ωB97M-V//ωB97X-D3(BJ) run on the gas-phase dissociative electron attachment e⁻ + Se(OH)(OtBu) → Se(OtBu)⁻ + OH (remark: not checked against measurements) finished: thermochemical reaction threshold ΔE(0 K) = 1.06 eV
PBE0-D3(BJ)//ωB97X-D3(BJ) run on gas-phase dissociative ionization e⁻ + SiF2(SMe) → SiF2 + SMe⁺ (rearranged) + 2 e⁻ (remark: not checked against measurements) finished: thermochemical reaction threshold ΔE(0 K) = 9.81 eV
r²SCAN-D4//ωB97X-D3(BJ) run on gas-phase ion-pair formation e⁻ + LaCl3(PMe3) → LaCl3⁻ + PMe3⁺ + e⁻ (remark: not checked against measurements) finished: thermochemical reaction threshold ΔE(0 K) = 7.28 eV
CCSD(T)//ωB97X-D3(BJ) run on the gas-phase ion-pair formation e⁻ + MgH(NiPr2) → MgH⁻ + NiPr2⁺ (rearranged) + e⁻ (remark: not checked against measurements) finished: thermochemical reaction threshold ΔE(0 K) = 7.03 eV